Simulation summary

Experiment gives CrN (fcc, Fm-3m) a formation enthalpy of -123.5 kJ/mol (298 K). GGA-PBE predicts that CrN (space group P63/mmc) (no spin) has a ΔHf of -0.50 eV atom⁻¹.
r²SCAN predicts that rhombohedral H13P3Si7 (space group R3m, #160) has a ΔHf of -0.03 eV atom⁻¹.
GGA-PBE predicts that hexagonal InPdTi (space group P6_3/mmc, #194) has a ΔHf of -0.44 eV atom⁻¹.
r²SCAN gives Ba5La3As6 (space group P1) a ΔHf of -1.48 eV atom⁻¹.
GGA-PBE predicts that CaNb2O4 (space group Pnnm) has a ΔHf of -2.63 eV atom⁻¹.
r²SCAN predicts that tetragonal MgPbPd9Tl (space group I4mm, #107) has a ΔHf of -0.33 eV atom⁻¹.
r²SCAN predicts that hexagonal ReSiY (space group P-62m, #189) has a ΔHf of -0.41 eV atom⁻¹.
GGA-PBE gives Li5B6C6 (space group P-31m) a ΔHf of -0.29 eV atom⁻¹.
r2SCAN+rVV10 gives rhombohedral BrFeGeO3 (space group R-3, #148) a ΔHf of -1.48 eV atom⁻¹.
r²SCAN predicts that triclinic F2O4TeZr (space group P1, #1) has a ΔHf of -2.36 eV atom⁻¹.
r²SCAN predicts that monoclinic AgO4VZn (space group Pc, #7) has a ΔHf of -1.79 eV atom⁻¹.
r²SCAN gives cubic CoGa8Nb (space group Pm-3m, #221) a ΔHf of -0.14 eV atom⁻¹.
r²SCAN gives ThMn2SnC (space group Cmcm) a ΔHf of -0.32 eV atom⁻¹.
r²SCAN gives tetragonal Ge5MgNa2 (space group I-42d, #122) a ΔHf of -0.14 eV atom⁻¹.
r²SCAN gives KFeF3 (space group C2/m) a ΔHf of -2.65 eV atom⁻¹.
r²SCAN gives tetragonal CsF3Pd (space group I4/mcm, #140) a ΔHf of -2.08 eV atom⁻¹.
r2SCAN+rVV10 gives CsUS3 (space group P63/mmc) a ΔHf of -1.61 eV atom⁻¹.
rev-vdW-DF2 gives rhombohedral Br2GeLa2 (space group R-3m, #166) a ΔHf of -1.54 eV atom⁻¹.
r2SCAN+U predicts that triclinic FeKMnO4 (space group P1, #1) has a ΔHf of -1.88 eV atom⁻¹.
r2SCAN+U gives orthorhombic F4KNi (space group Cmcm, #63) a ΔHf of -2.33 eV atom⁻¹.
r2SCANh gives rhombohedral BaO6Pb2W (space group R3, #146) a ΔHf of -2.11 eV atom⁻¹.
Experiment gives LuPt (Pnma) a formation enthalpy of -236.8 kJ/mol (298 K, high temperature calorimetry). r²SCAN predicts that cubic LuPt (space group Fm-3m, #225) has a ΔHf of -1.17 eV atom⁻¹.
r²SCAN gives MgNi2In3Sn2 (space group Amm2) (no spin) a ΔHf of -0.14 eV atom⁻¹.
r²SCAN predicts that monoclinic LaO6OsTi (space group P2/m, #10) has a ΔHf of -2.63 eV atom⁻¹.
r2SCAN+U gives tetragonal BrCrI4Rb2 (space group I4mm, #107) a ΔHf of -1.17 eV atom⁻¹.
HSE predicts that CuNbN2 (space group R-3m) has a ΔHf of -0.50 eV atom⁻¹.
r²SCAN gives half-Heusler BiFeNb a ΔHf of 0.17 eV atom⁻¹.
r²SCAN predicts that monoclinic CoFe4O8V (space group C2/m, #12) has a ΔHf of -1.77 eV atom⁻¹.
r²SCAN gives hexagonal O6Pa2Sr (space group P6_3/mmc, #194) a ΔHf of -3.78 eV atom⁻¹.
HSEsol gives tetragonal CdF6Tl4 (space group I4/mmm, #139) a ΔHf of -1.85 eV atom⁻¹.
GGA-PBE predicts that Cs4SiTe4 (space group I-42m) has a ΔHf of -0.83 eV atom⁻¹.
r²SCAN gives tetragonal CdF4Pd (space group I4/mcm, #140) a ΔHf of -1.93 eV atom⁻¹.